First-principles data

r2SCAN+rVV10 shifted to the HSE06 gap gives NaTl2ScCl6 [P21/c] a photon energy at which the direct absorption coefficient reaches 1 μm⁻¹ of 4.94 eV, a calculated absorption onset energy minus bandgap of 0.21 eV, a photon energy at which the direct absorption coefficient reaches 10 μm⁻¹ of 5.08 eV, an optical absorption coefficient for vertical transitions at a wavelength of 589 nm of 0.00 per μm and an ideal solar cell efficiency for a 0.5 μm thick absorber with direct absorption only of 0.0 %. r2SCAN+U shifted to the HSE06 gap predicts that the nickel chromium titanium oxide NiCr<sub>2</sub>TiO<sub>6</sub> [R3] has a photon energy at which the direct absorption coefficient reaches 1 μm⁻¹ of 3.92 eV, a calculated absorption onset energy minus bandgap of 0.08 eV, a photon energy at which the direct absorption coefficient reaches 10 μm⁻¹ of 4.00 eV, an optical absorption coefficient for vertical transitions at a wavelength of 589 nm of 0.00 per μm and an ideal solar cell efficiency for a 0.5 μm thick absorber with direct absorption only of 0.1 %. r2SCAN shifted to the HSE06 gap predicts that the radium strontium oxide RaSr<sub>2</sub>O<sub>3</sub> [P-3m1] has a photon energy at which the direct absorption coefficient reaches 1 μm⁻¹ of 4.04 eV, a calculated absorption onset energy minus bandgap of 0.04 eV, a photon energy at which the direct absorption coefficient reaches 10 μm⁻¹ of 5.00 eV, an optical absorption coefficient for vertical transitions at a wavelength of 589 nm of 0.00 per μm and an ideal solar cell efficiency for a 0.5 μm thick absorber with direct absorption only of 0.0 %. r2SCAN shifted to the HSE06 gap predicts that Bi1 K1 O6 Te1 [P312] has a photon energy at which the direct absorption coefficient reaches 1 μm⁻¹ of 3.60 eV, a calculated absorption onset energy minus bandgap of 0.52 eV, a photon energy at which the direct absorption coefficient reaches 10 μm⁻¹ of 3.98 eV, an optical absorption coefficient for vertical transitions at a wavelength of 589 nm of 0.00 per μm and an ideal solar cell efficiency for a 0.5 μm thick absorber with direct absorption only of 1.2 %. r2SCAN shifted to the HSE06 gap predicts that beta-B<sub>2</sub>O<sub>3</sub> has a photon energy at which the direct absorption coefficient reaches 1 μm⁻¹ of 10.92 eV, a calculated absorption onset energy minus bandgap of 0.29 eV, a photon energy at which the direct absorption coefficient reaches 10 μm⁻¹ of 11.25 eV, an optical absorption coefficient for vertical transitions at a wavelength of 589 nm of 0.00 per μm and an ideal solar cell efficiency for a 0.5 μm thick absorber with direct absorption only of 0.0 %. r2SCAN+rVV10 shifted to the HSE06 gap predicts that the indium aluminum sulfide InAlS<sub>3</sub> [Cmc2<sub>1</sub>] has a photon energy at which the direct absorption coefficient reaches 1 μm⁻¹ of 3.23 eV, a calculated absorption onset energy minus bandgap of 0.22 eV, a photon energy at which the direct absorption coefficient reaches 10 μm⁻¹ of 3.93 eV, an optical absorption coefficient for vertical transitions at a wavelength of 589 nm of 0.00 per μm and an ideal solar cell efficiency for a 0.5 μm thick absorber with direct absorption only of 2.6 %. r2SCAN shifted to the HSE06 gap predicts that Cl2 F2 Hg1 K2 [Pbam] has a photon energy at which the direct absorption coefficient reaches 1 μm⁻¹ of 4.77 eV, a calculated absorption onset energy minus bandgap of 0.86 eV, a photon energy at which the direct absorption coefficient reaches 10 μm⁻¹ of 5.26 eV, an optical absorption coefficient for vertical transitions at a wavelength of 589 nm of 0.00 per μm and an ideal solar cell efficiency for a 0.5 μm thick absorber with direct absorption only of 0.0 %. r2SCAN shifted to the HSE06 gap gives Cs2 K2 O6 Rb1 Re1 [C2/m] a photon energy at which the direct absorption coefficient reaches 1 μm⁻¹ of 3.97 eV, a calculated absorption onset energy minus bandgap of 0.38 eV, a photon energy at which the direct absorption coefficient reaches 10 μm⁻¹ of 4.21 eV, an optical absorption coefficient for vertical transitions at a wavelength of 589 nm of 0.00 per μm and an ideal solar cell efficiency for a 0.5 μm thick absorber with direct absorption only of 0.1 %. r2SCAN+rVV10 shifted to the HSE06 gap gives the rubidium sodium gallium bromide RbNaGa<sub>2</sub>Br<sub>8</sub> [R-3] a photon energy at which the direct absorption coefficient reaches 1 μm⁻¹ of 4.81 eV, a calculated absorption onset energy minus bandgap of 0.02 eV, a photon energy at which the direct absorption coefficient reaches 10 μm⁻¹ of 5.26 eV, an optical absorption coefficient for vertical transitions at a wavelength of 589 nm of 0.00 per μm and an ideal solar cell efficiency for a 0.5 μm thick absorber with direct absorption only of 0.0 %. r2SCAN shifted to the HSE06 gap predicts that the aluminum niobium oxide AlNbO<sub>4</sub> [Pbcn] has a photon energy at which the direct absorption coefficient reaches 1 μm⁻¹ of 4.47 eV, a calculated absorption onset energy minus bandgap of 0.22 eV, a photon energy at which the direct absorption coefficient reaches 10 μm⁻¹ of 4.63 eV, an optical absorption coefficient for vertical transitions at a wavelength of 589 nm of 0.00 per μm and an ideal solar cell efficiency for a 0.5 μm thick absorber with direct absorption only of 0.0 %. r2SCAN shifted to the HSE06 gap predicts that the potassium strontium tantalum oxide KSr<sub>2</sub>TaO<sub>5</sub> [Immm] has a photon energy at which the direct absorption coefficient reaches 1 μm⁻¹ of 5.46 eV, a calculated absorption onset energy minus bandgap of 0.53 eV, a photon energy at which the direct absorption coefficient reaches 10 μm⁻¹ of 5.67 eV, an optical absorption coefficient for vertical transitions at a wavelength of 589 nm of 0.00 per μm and an ideal solar cell efficiency for a 0.5 μm thick absorber with direct absorption only of 0.0 %. r2SCAN+U shifted to the HSE06 gap gives Br2 Cl4 Tl2 U1 [C2/m] a photon energy at which the direct absorption coefficient reaches 1 μm⁻¹ of 4.17 eV, a calculated absorption onset energy minus bandgap of 1.05 eV, a photon energy at which the direct absorption coefficient reaches 10 μm⁻¹ of 5.35 eV, an optical absorption coefficient for vertical transitions at a wavelength of 589 nm of 0.00 per μm and an ideal solar cell efficiency for a 0.5 μm thick absorber with direct absorption only of 0.4 %.